DFT results

## manganese cobalt silicide (Mn$_{3}$Co$_{2}$Si) in Fd$\bar{3}$m
r²SCAN results
shear modulus: 100 GPa
modulus of elasticity: 244 GPa